Crystal & Space group & Functional & Remark & Energy of mixing from Ag2As2S3Te3 and Ag2As2S3Se3 in the Cm structure [meV/atom] \\
\hline
Ag$_{2}$As$_{2}$S$_{3}$TeSe$_{2}$ & Cm & PBEsol & doubtful: the cell and its end members may not have kept one structure & -3.374 \\